- InAl3As4 (P-43m), Sr_In, an ordered alloy: r²SCAN nearest-neighbour Sr–As distance, charge state 0 2.87 Å, off-center distance of the Sr dopant, charge state 0 0.39 Å, nearest-neighbour Sr–As distance, charge state -1 2.86 Å, off-center distance of the Sr dopant, charge state -1 0.05 Å